DFT results

1. TiVSi2 in Pmmm, W_V, W doping level: 12.5%: r2SCAN meta-GGA a-axis lattice constant 3.436 angstrom, unit cell dimension b 3.754 angstrom, c-axis lattice parameter 4.239 angstrom, average bond length at the dopant site (12 nearest neighbors) 2.734 angstrom, relative change in volume per atom 0.814 %
2. Zr3TaTe8 in P2/m, sheet, 1 layer: PBE+D3(BJ) energy of cleavage 0.61 J/m²